DFT results

compound	space group	method	DOS within ~0.4 eV of E_F [states/eV per atom]
La3Cu4Sn4	I-43m	MS1	0.584